Computed values

We ran DFT-HSE06 on orthorhombic Ag2GeSSe2 (Cmc21, No. 36) and found that its computed band gap is 1.1 eV. We ran DFT-r2SCAN on tetragonal Ag2Ba2O2Se2Zn (I4/mmm, No. 139) and found that its computed band gap is 0.9 eV.